DFT results

## V_O with added F near the a-SiO₂/a-InGaZnO₄ interface (model 2), 6.6 angstroms inside the InGaZnO₄ (amorphous) from interface 1
r2SCAN meta-GGA results
remark: one site in one model; not checked against measurements
binding energy (positive if bound) relative to interstitial F 7.0 Å into the amorphous InGaZnO4 (Fermi level at the CBM of amorphous InGaZnO4): 2.62 eV